r2SCANh run on cubic CaY2O4 in Fd-3m, cubic finished: calculated widest gap near the Fermi level = 5.666 eV, calculated gap between filled and empty levels = 5.666 eV
hybrid DFT (HSE06) run on rhombohedral Ag3NO3Se in R3c, rhombohedral, Co_Ag, site fraction 1/12 (remark: doubtful: the moment doesn't fit the electron count, so bands are partly filled on this k-mesh) finished: calculated widest gap near the Fermi level = 1.306 eV, calculated gap between filled and empty levels = 0.000 eV, net spin moment of the cell = 2.5 μB, largest spin moment on one atom = 2.613 μB
hybrid DFT (HSE06) run on monoclinic AgGeTaO5 in C2/c, monoclinic, V_Ag^×, 32-atom host supercell finished: calculated widest gap near the Fermi level = 3.490 eV, calculated gap between filled and empty levels = 0.000 eV, net spin moment of the cell = 1 μB, largest spin moment on one atom = 0.240 μB
DFT (r2SCAN) run on tetragonal SrHfO3, Cu_Hf, site fraction 1/6 finished: calculated widest gap near the Fermi level = 3.256 eV, calculated gap between filled and empty levels = 0.000 eV; vs experiment: undoped SrHfO3 (cubic perovskite, Pm-3m): band gap = 6.1 eV
HISS run on CdZn3S2Se2 in Pm, neutral Se vacancy (next to 4 Zn), 32-atom cell finished: calculated widest gap near the Fermi level = 2.796 eV, calculated gap between filled and empty levels = 2.796 eV
HISS run on orthorhombic Ge2N2O in Cmc21, orthorhombic finished: calculated widest gap near the Fermi level = 5.662 eV, calculated gap between filled and empty levels = 5.662 eV
DFT (r2SCAN) run on tetragonal Sn2Ge5Si5 in P-4m2, tetragonal finished: calculated widest gap near the Fermi level = 0.445 eV, calculated gap between filled and empty levels = 0.445 eV
PBEsol+U+SOC run on triclinic US2O9 in P-1, triclinic finished: calculated widest gap near the Fermi level = 3.254 eV, calculated gap between filled and empty levels = 3.254 eV